- trigonal Sn3S2Se2Te2 (P3m1, No. 156): rVV10 elastic constant C33 32.61 GPa, elastic constant C44 7.40 GPa, Poisson's ratio (Hill average) 0.339